First-principles data

| Crystal | Space group | Method | Result |
|---|---|---|---|
| C6H8NNaO5 | Ima2 | r2SCAN+rVV10 | per-atom electron population of the occupied C(2p) states 2.7; centre of gravity of the occupied C 2p states with respect to the top of the valence band -4.86 eV; per-atom electron population of the occupied O(2p) states 4.7; centre of gravity of the occupied O 2p states with respect to the top of the valence band -3.82 eV; per-atom electron population of the occupied N(2p) states 1.9; centre of gravity of the occupied N 2p states with respect to the top of the valence band -8.02 eV |
| intermetallic CaAg4 | I4/m | r2SCAN meta-GGA | Ca-site Vzz -1.13 ×10²¹ V/m²; EFG asymmetry parameter η at the Ca site 0.00; absolute value of the nuclear quadrupole coupling constant of calcium 1.12 MHz; highest NQR transition frequency for Ca 0.239 MHz; Ag-site Vzz -3.95 ×10²¹ V/m²; EFG asymmetry parameter η at the Ag site 0.37 |
| silver platinum bromide (Ag2PtBr5) | Cmcm | r2SCAN+rVV10 | average Ag Bader charge 0.51 e; average Pt Bader charge 0.53 e; average Br Bader charge -0.31 e |
| C10H24AlN3 | P-1 | r2SCAN+rVV10 | elastic constant C45 1.4 GPa; elastic constant C46 1.5 GPa; elastic constant C56 -1.0 GPa |